Simulation summary

Task: estimate the optB88-vdW//rev-vdW-DF2 result for Ti(CH3)Cl3/C54-TiSi2(111) (Si termination, I precoverage 5.9 nm⁻²) (1.36 nm² cell) (remark: the same calculation in rev-vdW-DF2 missed its lab check on clean surfaces; an adsorbed state may be short-lived; the layer has a lower arrangement that the search missed).
Answer: adsorption energy (negative if bound) -0.63 eV

Task: estimate the harmonic transition-state theory on r²SCAN+rVV10//rev-vdW-DF2 result for CHCC(ads) → CH(ads) + C2(ads) on η2-phase CuAl(001), Al/Cu-terminated, Miller indices referred to axes b < c < a (remark: the same calculation in rev-vdW-DF2 missed its lab check on barriers; the surface itself rearranges; a much lower path may exist).
Answer: log10 of the forward rate constant in s⁻¹ (200 °C) -7.2, log10 of the forward rate constant in s⁻¹ (300 °C) -3.7, log10 of the forward rate constant in s⁻¹ (400 °C) -1.2 and log10 of the backward rate constant in s⁻¹ (300 °C, per site at unit coverages) -1.7

Q: What does r²SCAN molecular dynamics give for the recoil ejection of SiCl from the surface of Si(100)-(2×1), with one H on each dimer atom, then modified (H replaced by Cl: 1.7 per nm²) (kick along the outward normal to the group SiCl as a whole, which has 3 Si-Si bonds to the surface and whose Si lies 1.95 Å below the highest atom, 1.18 nm² cell at 0 K, one trajectory after a recoil of 10.16 eV)?
A: The magnetic moment within the SiCl's atomic spheres (at 115.71 fs) is 0.15 μB and the magnetic moment within the SiCl's atomic spheres (at 150.91 fs) is 0.27 μB.

Q: What does HSE give for F adatom on free-standing monolayer 2H-WTe2 (remark: one charge is never the lowest in HSE06 (negative U); such values missed their lab check)?
A: The transition level above valence band (+1/0) is 0.51 eV, the transition level below conduction band (+1/0) is 1.02 eV, the transition level relative to the vacuum level (+1/0) is -4.49 eV, the transition level above valence band (0/-1) is 0.47 eV, the transition level below conduction band (0/-1) is 1.06 eV and the transition level relative to the vacuum level (0/-1) is -4.53 eV.

Task: estimate the r²SCAN result for an H atom (neighbours Zn at 1.67 Å (which has 4 O), Zn at 1.96 Å (4 O), In at 1.96 Å (6 O); nearest O at 2.34 and 2.43 Å) at interstitial H (charge -1; as H on metal; nearest metals Zn at 1.7 Å, Zn at 2.0 Å, In at 2.0 Å, In at 2.8 Å and Zn at 3.3 Å) in amorphous In-Zn oxide (In:Zn = 1:2) (remark: such values missed their lab check, which had only other elements; a learned potential made the glass; it may ionize in a larger cell; usually not the lowest form at this charge).
Answer: quadrupole coupling C_Q of ²H 0.045 MHz and field-gradient asymmetry η 0.78

Task: estimate the r²SCAN result for an isolated [110] nanowire with a diameter of 1.18 nm, made of osmium silicide OsSi [Pm-3m, cubic] (36 atoms per repeat, as Os18Si18, 300 K, current along the wire) (remark: not checked against measurements; magnetic here, unlike the bulk, perhaps spuriously; functionals differ widely on its moments; its moments gain little, and may vanish with more k-points).
Answer: ballistic conductance (Fermi level shifted by -0.2 eV) 6.60 G₀, ballistic conductance (Fermi level shifted by -0.1 eV) 7.75 G₀, ballistic conductance (Fermi level shifted by +0.1 eV) 6.98 G₀ and ballistic conductance (Fermi level shifted by +0.2 eV) 6.90 G₀

Q: What does r²SCAN give for cleavage fracture on (10-10) planes in Hf [P6_3/mmc, hexagonal] (cut between atomic planes 1.84 Å apart) (remark: not checked against measurements; r2SCAN probably overstates the clean faces' magnetism)?
A: The relaxed work of separation (both faces together, in the 1×1 cell) is 4.10 J/m², the rigid work of separation (both faces together, unrelaxed) is 4.15 J/m², the peak traction (in rigid separation) is 21.3 GPa, the opening at the peak traction is 0.72 Å and the rigid work of separation per broken bond is 0.70 eV.

Q: What does HSE give for gallium substituting for aluminum adjacent to an interstitial copper atom in alpha-Al2O3 [R-3c, rhombohedral] (charge +3, spin 1, about C1 symmetry, nucleus: O with 4 Al at 1.91 to 2.12 Å and 1 Cu at 1.92 Å, 1.92 Å from the atom with the most spin, the higher in isotropic coupling's size of 2 such)?
A: The principal ¹⁷O hyperfine value (smallest in size) is -3.77 MHz, the principal ¹⁷O hyperfine value (middle in size) is -3.86 MHz, the principal ¹⁷O hyperfine value (largest in size) is -49.1 MHz and the core-polarization part of the isotropic ¹⁷O hyperfine coupling is 11.9 MHz.

Task: estimate the harmonic transition-state theory on optB88-vdW//rev-vdW-DF2 result for the reaction Al(C2H5)3* → Al(C2H5)2* + C2H5* on Al-terminated RuAl(100) precovered with 2.5 (EtCp) per nm² (1.61 nm² cell) (remark: the same calculation in rev-vdW-DF2 missed its lab check on clean surfaces' barriers; the barrier may be far too high, as the path may not begin at the reactant's lowest pose; the layer rearranges into a higher form than its reference, and a lower one may exist; the search may have missed a lower arrangement of the layer; no saddle, and the path may rise further; may be too fast, as any rise to the separated fragments isn't counted).
Answer: log10 of the forward rate constant in s⁻¹ (200 °C) 1.0, log10 of the forward rate constant in s⁻¹ (300 °C) 2.7 and log10 of the forward rate constant in s⁻¹ (400 °C) 4.0

Q: What does harmonic transition-state theory on RPBE//rev-vdW-DF2 give for H atom transfer from adsorbed CHCHCHCHC to the Si-terminated Mo5Si3(110) surface, leaving CCHCHCHC*?
A: The log10 of the forward rate constant in s⁻¹ (200 °C) is 9.5, the log10 of the forward rate constant in s⁻¹ (300 °C) is 10.3, the log10 of the forward rate constant in s⁻¹ (400 °C) is 10.9 and the log10 of the backward rate constant in s⁻¹ (300 °C, per site at unit coverages) is 8.4.

Q: What does optB88-vdW on rev-vdW-DF2 geometries give for an ordered monolayer of the phosphonic acid C18H39O3P (R-PO(OH)2 → RPO3H* + ½ H2, R = octadecyl) on pristine (111) facet of Pd (4.36 molecules per nm², 2 per cell) (remark: not checked against measurements; r2SCAN+rVV10's magnetism here may be an artefact; noisy by about 0.05 eV)?
A: The work function of the uncoated surface is 5.58 eV.

Q: What does r²SCAN ΔSCF on r²SCAN+rVV10 geometries give for a C atom (bonded to O, and to Ge of the surface) of intact adsorbed CO on bare (100)-oriented germanium surface with asymmetric dimers in a primitive (2×2) pattern (coverage 0.78 per nm²) (remark: not checked against measurements; less sure, as electrons probably drifted into a level that the hole pulls down)?
A: The core-level C 1s binding-energy shift (relative to C bonded to O in gaseous CO) is -4.83 eV and the final-state (screening) part of the C 1s shift (relative to C bonded to O in gaseous CO) is -6.31 eV.

Task: estimate the r²SCAN ΔSCF on r²SCAN+rVV10 geometries result for a surface Hf atom (bonded to 5 O and Cl, and to F of the adsorbate; 2.8 Å below the adsorbate-free surface's top heavy atom) beside reacted HF (split into F (on Hf) and H (on Cl)) on chlorine-terminated monoclinic HfO2(-111) (2.3 terminal Cl/nm², 6.9 bridging Cl/nm²) (coverage 0.76 per nm²) (remark: its lab check passed, but had no case like this; its calibration, in a metal, may not carry over; other products may be lower; less sure for a transition metal in a compound).
Answer: core-level Hf 4f7/2 binding energy (from the vacuum level of the adsorbate-free surface, calibrated to one measured line) 23.25 eV

Q: What does binary-encounter-Bethe (BEB) theory on G0W0 levels//ωB97X-D3(BJ) give for gaseous Ru(C2H4) (name: (ethylene)ruthenium) (remark: not checked against measurements)?
A: The electron-impact ionization rate coefficient (Maxwellian electrons, kT = 2 eV) is 1.8e-15 m³/s, the electron-impact ionization rate coefficient (Maxwellian electrons, kT = 3 eV) is 8.8e-15 m³/s, the electron-impact ionization rate coefficient (Maxwellian electrons, kT = 5 eV) is 3.8e-14 m³/s and the electron-impact ionization rate coefficient (Maxwellian electrons, kT = 10 eV) is 1.4e-13 m³/s.

Q: What does HSE give for monoclinic-phase HfO2 (P21/c) with 3.12% of anion sites occupied by S (stress-free, Hf32O62S2 cell) (remark: not checked against measurements)?
A: The shortest edge of the pseudocubic cell is 5.144 Å, the middle edge of the pseudocubic cell is 5.237 Å and the longest edge of the pseudocubic cell is 5.257 Å.

Task: estimate the r²SCAN ΔSCF on r²SCAN+rVV10 geometries result for a Br atom (no bond to the surface; accepting 2 H bonds from N, accepting 2 H bonds from O) of reacted HBr (split into Br (with no bond to the surface) and H (on O)) on AlN(10-10), with one OH on each top Al and one H on each top N (coverage 1.08 per nm²) (remark: its lab check passed, but had no case like this; the surface is metastable, as it has a lower form; other products may be lower).
Answer: core-level Br 3d5/2 binding energy (from the vacuum level of the adsorbate-free surface, calibrated to one measured line) 72.91 eV